Computed values

DFT-PBEsol run on Co₂Cr [Pnma, orthorhombic], constrained to the CrRh₂ lattice (remark: doubtful: the cells may be in different spin or electronic states, so their differences needn't come from the stated change) finished: bulk modulus B = 14 GPa
DFT-r2SCAN run on Al₃As₂InN₂ [Cmm2, orthorhombic], constrained to the InGa₃N₂As₂ lattice finished: N(E) within ~0.2 eV of E_F = 0.116 states/eV per atom
DFT-PBEsol run on Ba2BiTaO6 [C2/m], +1.5% biaxial strain in the (010) plane finished: CBM effective mass = 0.48 mₑ
r2SCAN+rVV10 run on ClISr [C2/m, monoclinic] (remark: doubtful) finished: CBM effective mass = 0.84 mₑ
DFT (LDA) run on Al₅CoTi₂ [P4/mmm, tetragonal], P = 4.5 GPa (remark: doubtful: the smearing may have much effect on the result) finished: maximum local spin moment = 0.000 μ_B
DFT-r2SCAN run on Ti₂W₅ [C2/m, monoclinic], -0.8% strain applied along the [010] axis finished: longest Ti bond length in the first coordination shell = 3.212 angstrom, strain averaged over the two transverse directions = 0.252 %
DFT-r2SCAN run on Cu₂HgPbSe₂Te₂ [C2, monoclinic], -2% strain applied along the [001] axis finished: cell volume per atom = 28.1 Å³/atom
LAK run on double perovskite FeMoO₆Pb₂, constrained to the Ba₂FeMoO₆ lattice (remark: doubtful) finished: N(E) within ~0.2 eV of E_F = 0.209 states/eV per atom, spin polarisation near the Fermi level = -100 %, maximum local spin moment = 4.006 μ_B
DFT-r2SCAN run on MoNb₆Pd [Cmmm, orthorhombic] finished: N(E) within ~0.4 eV of E_F = 0.787 states/eV per atom, energy difference ΔE with respect to the I4/mmm ordered configuration = -31.04 meV per atom
vdW-DF3-opt2 run on MgS₂Zn [P4̄m2, tetragonal] finished: lowest q = 0 optical phonon frequency ν_opt (minus sign if imaginary) = 102.2 cm-1
DFT-r2SCAN run on CsS₂Y [P6₃/mmc, hexagonal] finished: shear modulus (VRH average) = 26.92 GPa, E_VRH = 67.30 GPa, single-crystal elastic constant C11 = 82.16 GPa, single-crystal elastic constant C12 = 27.21 GPa, single-crystal elastic constant C13 = 24.12 GPa
r2SCAN+D3(BJ) run on SNF3 [Pnma], at 6 GPa finished: cell volume per atom = 11.5 Å³/atom